Computed values

DFT-r2SCAN gives substitutional Ge on an Ga site with added H near the amorphous HfO2/amorphous InGa3Zn2O8 interface (3.3 Å into the a-InGa3Zn2O8 from interface 1) (remark: one site in one model; shallow levels aren't counted; includes a wider rearrangement of the stack) an only stable charge state within the gap of amorphous InGa3Zn2O8 of 2 e. DFT-r2SCAN predicts that an O vacancy with added 2 H near the interface of amorphous Al2O3 on amorphous InGa3Zn2O8 (0.8 Å into the amorphous InGa3Zn2O8 from interface 2) (remark: one site in one model; shallow levels aren't counted; the passivant doesn't stay bonded at the defect) has an only stable charge state within the gap of amorphous InGa3Zn2O8 of 4 e.